Computed values

## CdScLaLi [F-43m, #216]
PET-OMat-S (machine-learned potential) results
bulk modulus: 41 GPa

## ZnLaSi [I-4m2, #119]
MACE-MPA-0 (machine-learned potential) results
bulk modulus: 70 GPa

## NiMn2Pt6Fe3 [C2/m, #12]
MACE-MPA-0 (machine-learned potential) results
remark: not the ground state
bulk modulus: 191 GPa

## Ga2Co3B2 [Cmmm, #65]
PET-OMat-S (machine-learned potential) results
bulk modulus: 175 GPa

## ScCu2Ga4 [R-3m]
SevenNet-0 (machine-learned potential) results
remark: doubtful: it relaxed to a cell whose proportions differ from the given one's by over 8%
bulk modulus: 80 GPa

## In2Co [I4/mcm, #140]
r2SCAN results
remark: doubtful
bulk modulus: 101 GPa

## Rb2CsP [Fm-3m, #225]
PBEsol+D3(BJ) results
bulk modulus: 20 GPa

## TaCaNO2 [P4mm, #99]
PBEsol results
bulk modulus: 130 GPa

## AgSn5 [Cmmm]
PBEsol results
bulk modulus: 58 GPa

## B5P3AsSb [R3m, #160]
PET-OMat-S (machine-learned potential) results
bulk modulus: 133 GPa

## GaNi6Hf [P4/mmm, #123]
PBEsol results
bulk modulus: 205 GPa

## Ti6NbMoGe4 [C2/m]
PET-OMat-S (machine-learned potential) results
bulk modulus: 134 GPa

## AlIn2As3 [C222_1, #20]
PET-OMat-S (machine-learned potential) results
bulk modulus: 54 GPa

## K4BrCl3 [Imm2, #44]
PBEsol results
bulk modulus: 13 GPa

## Co2Al2PbSi [Imma]
MACE-MPA-0 (machine-learned potential) results
bulk modulus: 104 GPa

## RhMnTiSi [F-43m, #216]
LDA results
bulk modulus: 259 GPa

## Nb3Ni [Pm-3n]
HISS results
bulk modulus: 205 GPa

## Sn3PdY2 [Cm, #8]
PBEsol results
bulk modulus: 81 GPa

## Al2TiLa5C2 [I4/mmm, #139]
HSE06 results
bulk modulus: 68 GPa

## Ca2NiPtN [P4/mmm]
r2SCAN results
bulk modulus: 95 GPa

## IrRu2W [Ama2, #40]
MACE-MPA-0 (machine-learned potential) results
bulk modulus: 387 GPa

## Al5P4As [I-4]
PET-OMat-S (machine-learned potential) results
bulk modulus: 80 GPa

## Cd4SeS2Te [Pm, #6]
Stillinger-Weber (force field) results
bulk modulus: 54 GPa

## CdHg2Zn2Se5 [I-4m2]
PBEsol results
bulk modulus: 56 GPa